Calculated properties

Task: estimate the HSE06 result for a Hf atom (bonded to 6 O at 2.00 to 2.18 Å; 2.5 Å from the defect's centre; 1.6 Å into the monoclinic HfO2 from the interface) at an O vacancy (charge 0; 0.2 Å into the monoclinic HfO2 from the interface) in a stack of m-phase HfO2(001) on an amorphous SiO2 layer (remark: one small model of the interface).
Answer: intrinsic-atomic-orbital (IAO) charge of Hf (ground state) 1.54 e